Calculated properties

Formula, Space group, System, Functional, Remark, Result
GaB3P4, P-43m, -, PET-MAD-S 1.6 (machine-learned potential), -, heat of formation -0.3 eV atom⁻¹
MnPd₂Li(1 1 0) surface, "Fm3̄m, no. 225", 4.3 Å film, r2SCAN, doubtful, density of states within about 0.2 eV of the Fermi energy 0.358 states/eV per atom